Computed values

A neutral Pt vacancy in Fe3Pt (Pm-3n) (32-atom cell, Fe-rich) was studied in r2SCAN+rVV10, where its formation energy equals 3.1 eV. The neutral H interstitial (H_i) in NaGeP (P6_3mc, no. 186) (relative to the pure elements, supercell of 24 atoms) was studied in PET-OMat-S (machine-learned potential), where its formation energy equals 0.4 eV.